| Compound | Space group | System | Theory | Remark | Result |
|---|---|---|---|---|---|
| Ba2ZrPdO6 | Fm-3m, cubic | neutral Zr-site vacancy (V_Zr), 40-atom cell | r2SCAN | - | net spin magnetic moment per cell 4 μ_B; maximum site-projected spin moment 0.438 μ_B |
| 1:2 ordered perovskite Ba3MgTa2O9 | - | Hf replacing Ta (Hf_Ta), 1 in 6 | PBEsol | - | net spin magnetic moment per cell 1 μ_B; maximum site-projected spin moment 0.111 μ_B |
| NbIr(001) slab | Pmma, orthorhombic | 4.8 Å film | PBEsol | - | density of states N(E) averaged over approximately E_F ± 0.4 eV 0.820 states/eV per atom |
| W2Ga2Al7 | C2/m, monoclinic | - | HSE06 | doubtful: it includes the strain energy of another functional's geometry | formation enthalpy -0.08 eV per atom |
| Y2FeAl4Ga2 | I4/mmm, tetragonal | - | PBEsol | - | alloy formation enthalpy from the Fm-3m parent compounds Y2FeGa6 and Y2FeAl6 1.433 meV per atom |
| Zn2Sn2As3Sb | P1 | - | r2SCAN | - | cell volume per atom 26.8 Å^3/atom |
| AsP | P3m1, trigonal | two-dimensional crystal, 1 layer | r2SCAN | doubtful | conduction band minimum below the vacuum level 4.18 eV |
| Cs2FeF6(11-20) slab | P-3m1, trigonal | 12.2 Å film | HSE06 | - | calculated electronic band gap 1.96 eV |
| Ba6Mg6In4GaGe | P-62m, hexagonal | - | PET-MAD-S 1.6 (machine-learned potential) | - | cell volume per atom 32.5 Å^3/atom |
| U2Co3Si | P63/mmc | - | LDA | - | density of states N(E) averaged over approximately E_F ± 0.4 eV 1.592 states/eV per atom; maximum site-projected spin moment 0.000 μ_B |
| SrNiIn | Pnma, orthorhombic | - | SevenNet-l3i5 (machine-learned potential) | - | formation enthalpy -0.25 eV per atom |
| Mg3ScZr2 | C2/m, monoclinic | neutral Sc-on-Zr antisite (Sc_Zr) (next to 5 Mg, 1 Sc and 6 Zr), 36-atom cell, from the pure elements | PET-MAD-S 1.6 (machine-learned potential) | - | formation enthalpy -0.05 eV |